Simulation summary

At the hybrid DFT (HSE06) level, a silicon vacancy in AgLa3SiSe7 [P63, No. 173] shows a (0/2+) level relative to the valence band maximum of 0.86 eV, a (0/2+) level's depth below the conduction band minimum of 1.50 eV, a (2-/0) level relative to the valence band maximum of 1.24 eV, a (2-/0) level's depth below the conduction band minimum of 1.12 eV, a (4-/2-) level relative to the valence band maximum of 1.80 eV and a (4-/2-) level's depth below the conduction band minimum of 0.56 eV.
At the r2SCAN+rVV10 level, a random alloy of WS1.5Se0.5 [P63/mmc] shows an atomic volume of 18.8 A^3/atom.
According to hybrid DFT (HSE06), the complex formed by substitutional magnesium on the indium site and substitutional oxygen on the phosphorus site in indium monophosphide has a binding energy E_b for Fermi energy at the valence band edge (energy released on pairing) of 0.91 eV, a binding energy E_b for Fermi energy at mid-gap (energy released on pairing) of 0.91 eV, a binding energy E_b for Fermi energy at the conduction band edge (energy released on pairing) of 0.70 eV and a binding energy E_b for neutral defects (energy released on pairing) of 2.05 eV.
According to r2SCAN with HSE06 band edges, an interstitial hydrogen atom in HfRu2Si [Fm-3m, No. 225] has a (0/+) level relative to the valence band maximum of 0.81 eV and a (0/+) level's depth below the conduction band minimum of 0.02 eV.
At the r2SCAN with HSE06 band edges level, substitutional platinum on the silicon site in alpha-quartz silicon(IV) oxide [P3221, No. 154] (in the growth that favours it most) shows a formation energy at the VBM for charge state -4 of 29.41 eV.
According to r2SCAN with HSE06 band edges, O vacancy in RbLaW2O8 [C2/m] (site 4i at 0.49 0 0.65, in the growth that favours it most) has a formation energy at the VBM for charge state +2 of -4.64 eV, a formation energy at the VBM for charge state +1 of -1.61 eV, a formation energy at the VBM for charge state 0 of 1.72 eV, a formation energy at the VBM for charge state -1 of 6.26 eV and a formation energy at the VBM for charge state -2 of 10.93 eV.
At the DFT (r2SCAN) level, the (0 0 1) surface plane of GaPdZnO4 [C2/m, No. 12] (terminated by a half layer of Ga, with Zn beneath) shows a scalar surface stress ½ Tr f (positive if tensile) of -0.2 N/m.
At the r2SCAN+rVV10 with HSE06 band edges level, substitutional dysprosium on the cadmium site in BeCd3Te4 [I-42m, No. 121] (site 2a at 0 0 0, in the growth that favours it most) (remark: further charges may be stable) shows a formation energy at the VBM for charge state +1 of 0.23 eV and a formation energy at the VBM for charge state -1 of 4.17 eV.
At the DFT (r2SCAN) level, the (1 0 0) surface plane of cubic Laves phase yttrium dialuminide (terminated by a half layer of Al, with Y beneath) shows an outward relaxation of surface Al atoms relative to the slab center of -0.14 Å.
According to r2SCAN with HSE06 band edges, a native hafnium interstitial in Hf3Ba2O8 [C2/m, No. 12] (in the growth that favours it most) (remark: further charges may be stable) has a formation energy at the VBM for charge state +4 of -13.96 eV, a formation energy at the VBM for charge state +3 of -10.01 eV and a formation energy at the VBM for charge state +2 of -5.16 eV.
According to r2SCAN with HSE06 band edges, C on Sb's site in La3Cu3Sb4 [I-43d] has an unpaired electron count at charge 0 of 1 and an unpaired electron count at charge -1 of 0.00.
At the hybrid DFT (HSE06) level, Cu migration by the interstitial mechanism in YF3 (orthorhombic, charge +2, unpaired electrons: 1) (remark: this method missed its lab check) shows a ΔE_m ([0 1 0] direction) of 1.71 eV.
According to r2SCAN+rVV10 with HSE06 band edges, an antimony-on-aluminum antisite in AlIn3Sb4 [I-42m, No. 121] has a FWHM at 300 K of the luminescence from electron capture by a centre of charge +2 of 0.18 eV.
According to RPA+ on r2SCAN's orbitals, Ni migration by the interstitial mechanism in ZnTe (zinc-blende, charge 0) (remark: this method missed its lab check) has a 3D migration barrier of 0.40 eV.
At the hybrid DFT (HSE06) level, Cl on C's site next to a vacancy of C in 4H-SiC [P63mc] (remark: Cl_C–v_C(+4) may not be converged) shows a (3+/4+) level relative to the valence band maximum of 0.04 eV and a (3+/4+) level's depth below the conduction band minimum of 3.10 eV.
At the hybrid DFT (HSE06) level, the complex formed by substitutional hafnium on the silicon site and substitutional oxygen on the nitrogen site in β-trisilicon tetranitride (remark: the host may rearrange around Hf_Si–O_N(-1)) shows a (-/+) level relative to the valence band maximum of 3.80 eV, a (-/+) level's depth below the conduction band minimum of 1.97 eV, a (3-/-) level relative to the valence band maximum of 4.42 eV and a (3-/-) level's depth below the conduction band minimum of 1.35 eV.
At the r2SCAN+rVV10 level, the (10-12) surface plane of Al3DyCl12 [P3112, No. 151] (Cl-terminated, with 2 Cl beneath and, on the other side, Cl-terminated, with Cl and 2 Cl beneath) shows an average surface energy of 0.21 J m⁻², an occupied surface-state level above the bulk VBM of 1.03 eV, an empty surface state depth below E_C of 0.59 eV and a tensile surface stress averaged over both faces and all in-plane directions of 0.0 N/m.
According to r2SCAN+rVV10, GeAsSe [Pnna] has an E_exfol of 17.9 meV/Å^2, an exfoliation energy E_exf of 77 meV/atom, a monolayer ionization energy of 5.94 eV and a monolayer electron affinity of 3.69 eV.
At the r2SCAN+rVV10 level, Cd3MgS4 [P-43m, No. 215] shows a distance to the convex hull of 17 meV/atom, a cohesion energy of 3.26 eV atom⁻¹ and a density of 4.17 g/cc.
At the DFT (r2SCAN) level, a neutral Ca vacancy in CaPd2Ag10 [Fmmm] (Ca-rich) shows a formation energy E_f of 3.12 eV.
According to DFT (r2SCAN), strontium copper borate [I-42m, No. 121] has a magnetization M of 0.00 Bohr magnetons per atom.
At the DFT (r2SCAN) level, the (0 1 0) surface plane of thortveitite-type magnesium diarsenate [C2/m, No. 12] (Mg-terminated, with 2 O beneath) shows an outward relaxation of surface Mg atoms relative to the slab center of -0.32 Å.
According to DFT (r2SCAN), a single indium impurity atom in MnP-type nickel monosilicide (remark: it replaces Si; with a chemical potential of -0.31 eV for the replaced atom) has an E_sol relative to the pure solute element of 0.93 eV.
According to DFT (r2SCAN), a neutral Mo vacancy in ZnMoO4 [P-1] (site 2i at 0.49 0.01 0.24, Mo-rich) has a change in net magnetisation of 0.0 μB.
At the hybrid DFT (HSE06) level, substitutional lanthanum on the strontium site in Sr2BaO3 [Immm, No. 71] shows a (0/+) level relative to the valence band maximum of 3.92 eV and a (0/+) level's depth below the conduction band minimum of 0.00 eV.
According to hybrid DFT (HSE06), the (0001) surface of KYO2 [R-3m] (ending in half a plane of K over O, from the bulk band edges) (remark: The ionisation energy lies outside the usual range, so it may be wrong) has a valence band maximum below the vacuum level of 2.20 eV.
According to hybrid DFT (HSE06), the (10-11) surface plane of PdZnF6 [R-3, No. 148] (terminated by a half layer of Zn, with F beneath, from the bulk band edges) has an electron affinity χ of 7.41 eV.
According to r2SCAN+rVV10, the (1 0 1) surface plane of MgCs2Cl4 [Pnma, No. 62] (terminated by 2 Cl, with Cs and Cl beneath) has an occupied surface-state level above the bulk VBM of 0.77 eV, an empty surface state depth below E_C of 0.12 eV and a scalar surface stress ½ Tr f (positive if tensile) of -0.1 N/m.
According to DFT (r2SCAN), the (10-10) surface plane of AuLa3SiS7 [P63, No. 173] (terminated by a half layer of Au, with S beneath, from the bulk band edges) has a valence band maximum below the vacuum level of 5.39 eV.
According to r2SCAN+rVV10 with HSE06 band edges, C on N's site in h-BN [P63/mmc] (in the growth that favours it most) (remark: further charges may be stable) has a formation energy at the VBM for charge state 0 of 1.78 eV and a formation energy at the VBM for charge state -1 of 4.32 eV.
According to hybrid DFT (HSE06), the (010) surface of CdZn3O4 [Pmn21] (ending in Zn2O2 over O, from the bulk band edges) has a valence band maximum below the vacuum level of 7.11 eV.
At the hybrid DFT (HSE06) level, the (0001) surface plane of CrCaTeO6 [P-31c, No. 163] (terminated by a half layer of Ca, with 3 O beneath, from the bulk band edges) shows an electron affinity χ of 3.17 eV.